First-principles data

Crystal; Symmetry; Functional; Result
AgIn4F12; I4/mmm; r2SCAN meta-GGA; "states at the Fermi level per eV per atom of its element (Ag 4d) 0.001; states at the Fermi level per eV per atom of its element (In 5s) 0.16; states at the Fermi level per eV per atom of its element (In 5p) 0.040; states at the Fermi level per eV per atom of its element (F 2p) 0.015"
Ag2IrO4; C2/m; HSE06 hybrid DFT; "sizes of the largest moments within atomic spheres (Ir) 0.37 μB; sizes of the largest moments within atomic spheres (O) 0.13 μB"